ordered In0.5Al0.5P0.5Sb0.5 (P3m1, trigonal), on the lattice of GaAlPSb by PBE → density of states within about 0.2 eV of the Fermi level 0.119 states/eV per atom
Hf2ZrCN2 (Imm2, orthorhombic) by PBEsol → density of states within about 0.2 eV of the Fermi level 0.263 states/eV per atom
FeCoNi2 (Cm), +2% biaxial strain in the (001) plane by LDA (remark: doubtful) → density of states within about 0.2 eV of the Fermi level 1.075 states/eV per atom, mean Fermi velocity 2.498 10⁵ m/s, spin polarisation near the Fermi level -59.69 %, largest spin moment on one atom 2.400 μB, energy relative to the unstrained cell 9.092 meV/atom
TiSi (Cmmm, orthorhombic), -1.2% biaxial strain in the (100) plane by PBEsol → density of states within about 0.2 eV of the Fermi level 0.559 states/eV per atom, energy relative to the unstrained cell 2.315 meV/atom, mean in-plane stress, positive in tension -2.049 GPa
AuLiSe (P4/mmm) by PBEsol → density of states within about 0.2 eV of the Fermi level 0.307 states/eV per atom, mean Fermi velocity 6.495 10⁵ m/s, elastic constant C11 23.43 GPa, elastic constant C12 30.74 GPa, elastic constant C13 23.10 GPa, elastic constant C33 250.1 GPa
Tc2Al (I4/mmm), -0.75% uniaxial strain along [001] by PBE → density of states within about 0.2 eV of the Fermi level 0.544 states/eV per atom, mean Fermi velocity 4.354 10⁵ m/s
Ni2OSe (R-3m) by LDA → density of states within about 0.2 eV of the Fermi level 0.758 states/eV per atom, mean Fermi velocity 3.147 10⁵ m/s
Mg2PtAg (P4/mmm, tetragonal) by PBEsol → density of states within about 0.2 eV of the Fermi level 0.331 states/eV per atom, mean Fermi velocity 7.954 10⁵ m/s
Ga3N2As (I-4m2, tetragonal) by LDA (VWN) → density of states within about 0.2 eV of the Fermi level 0.102 states/eV per atom
MoVSe4, isolated sheet by r²SCAN → density of states within about 0.2 eV of the Fermi level 0.576 states/eV per atom
Nb2FeNiS2 (Pm, monoclinic) by PBEsol (remark: doubtful) → density of states within about 0.2 eV of the Fermi level 0.215 states/eV per atom
Sr2RuTaO6 (P4/mmm, tetragonal), +1.6% biaxial strain in the (001) plane, other dimensions held by PBEsol → density of states within about 0.2 eV of the Fermi level 0.308 states/eV per atom, spin polarisation near the Fermi level -24.72 %, largest spin moment on one atom 0.743 μB, energy relative to the unstrained cell 8.951 meV/atom, mean in-plane stress, positive in tension 7.192 GPa